Within r2SCAN+rVV10, amorphous hafnium zirconium barium oxide (Zr/(Hf+Zr+Ba) = 0.35, Ba/(Hf+Zr+Ba) = 0.06) (remark: a learned potential made the glass; this method failed its lab check; its conductivities tend to be low) is found to have an Allen–Feldman thermal conductivity κAF at T = 600 K of 0.967 W/(m·K).